{"compound": "Ge₂STe", "space_group": "Cm, monoclinic", "system": "point defect v_{Ge}⁰ (6-fold site), cell size N_atoms = 36", "method": "DFT (PBE)", "mean outward shift of the defect site's first shell of neighbours [Å]": 0.115, "largest shift of a host atom [Å]": 0.413}